Computed values

According to DFT-HSE06, a neutral W vacancy (site 2 of 2) in Ta4W3Ru (space group Pmmm) (32-atom cell) has a density of states within about 0.4 eV of the Fermi level of 0.491 states/eV per atom. According to optPBE-vdW, V$_{Ge}^{0}$ (4-fold site) in AlCu$_4$Sr$_2$Ge$_3$ (space group P$\bar{4}$m2, #115) (30-atom cell) has a density of states within about 0.4 eV of the Fermi level of 0.470 states/eV per atom. According to MS-PBEl, Au substituting for Pd in PdTe2 (space group P-3m1) (1 in 9) has a density of states within about 0.4 eV of the Fermi level of 0.475 states/eV per atom. According to DFT-r2SCAN, the (110) surface of In2AsSb (space group Pmc21) (3.9 Å film) has a mean distance to the nearest neighbour of 2.658 Å, a distance between the film's outermost nuclei of 2.355 Å and a shortest distance between two atoms of 2.609 Å. At the DFT (LDA) level, Co$_{Ni}$ in NiPdMg$_2$ (space group P4/mmm, #123) (12.5% Co) shows a density of states within about 0.4 eV of the Fermi level of 0.413 states/eV per atom. According to SCAN+rVV10, As$_{C}$ (site 1 of 4) in SnSi$_5$C$_4$Ge$_2$ (space group Pmm2, #25) (1 in 16) has a density of states within about 0.4 eV of the Fermi level of 0.105 states/eV per atom. At the r2SCAN+D3(BJ) level, V$_{Hf}^{0}$ (site 1 of 3) in Hf$_3$S$_4$Te$_2$ (space group P3m1, #156) (36-atom cell, from the pure elements) (remark: doubtful: the cell, or its vacuum, may be too small for this result) shows a formation energy of 4.99 eV. At the DFT-r2SCAN level, MoTa$_2$W$_6$Nb$_3$ (space group Immm, #71) shows a density of 15.36 g/cm³, a mean distance to the nearest neighbour of 2.769 Å, a lattice constant a of 4.544 Å, a lattice constant b of 9.092 Å, a lattice constant c of 9.631 Å and a mean distance from Mo to its 8 nearest neighbours of 2.768 Å. According to DFT-HSE06, Zr$_{Sc}$ in AuScBa (space group P4/nmm, #129) (1 in 8) (remark: doubtful: it includes the strain energy of another functional's geometry) has a substitution energy of 0.50 eV. According to SCAN+rVV10, S$_{Cl}$ (site 2 of 4) in GaAlCl$_4$ (gallium(I) tetrachloroaluminate) (space group P2$_1$/c, #14) (1 in 16) has a net spin moment of the cell of 1 μB and a largest spin moment on one atom of 0.356 μB. According to DFT-HSE06, V$_{S}^{0}$ (site 2 of 4) in HgCdSSe (space group Cm, #8) (32-atom cell, from the pure elements) has a formation energy of 1.76 eV. According to DFT-HSE06, ZnCdSn2O6 (space group R32) has a density of 7.127 g/cm³, a mean distance to the nearest neighbour of 2.026 Å, a lattice constant a of 5.430 Å, a lattice constant c of 13.99 Å, a mean distance from Cd to its 3 nearest neighbours of 2.132 Å and a mean distance from Zn to its 3 nearest neighbours of 1.976 Å.